Simulation summary

| Crystal | Space group | Method | Net moment [μB per atom] |
|---|---|---|---|
| Ag2BeSiS4 | Pc | r2SCAN+rVV10 | 0.00 |